First-principles data

Task: estimate the HSE result for a H–C defect pair (H_i–C_N) in AlN.
Answer: (1+/0) donor level above the valence band 0.49 eV, donor ionization energy (1+/0) 5.11 eV, (0/2−) transition level above the valence band 4.49 eV and (0/2−) transition level below the conduction band 1.11 eV

Task: estimate the PBE0 result for a H–vacancy defect pair (H_i–V_O) in rutile SnO2 (P4_2/mnm) (remark: the atom fills the vacancy).
Answer: (3+/1+) transition level above the valence band 2.23 eV